Computed values

## SnSi5 (I-4m2), +3.6% axial strain in the [110] direction
r2SCAN meta-GGA results
remark: without LO-TO splitting
highest-frequency Γ mode without LO–TO splitting: 472 1/cm